Calculated properties

Within r2SCAN+D3(BJ)-ATM, triclinic LuYBa2O5 (space group P1) is found to have a mixing energy relative to Ba2Lu2O5 and Ba2Y2O5 in the Ima2 structure of 0.037 meV/atom.